Computed values

LaNaTe2 (space group R-3m)
functional: r²SCAN+D4
total (electronic + ionic) dielectric constant: 14

AuAgSr2O4 (space group C2/m)
functional: PBEsol
remark: doubtful
total (electronic + ionic) dielectric constant: 18

AuPbCl3 (space group Pm), on the lattice of AgPbCl3
functional: PBEsol
total (electronic + ionic) dielectric constant: 9

VAlCa2O6 (space group Fm-3m)
functional: PBEsol
remark: doubtful
total (electronic + ionic) dielectric constant: 79

NaHF2 (space group R-3m)
functional: PBEsol
total (electronic + ionic) dielectric constant: 5

RhAsSe (space group P213), P = 10 GPa
functional: PBEsol
total (electronic + ionic) dielectric constant: 25

ZnS (space group P3m1)
functional: r2SCAN
total (electronic + ionic) dielectric constant: 8
observed: ZnS (zincblende, F-43m): static permittivity = 8.5

Ca2SF2 (space group P-3m1), +3% shear strain between [0001] and [1-100]
functional: r²SCAN+D4
total (electronic + ionic) dielectric constant: 9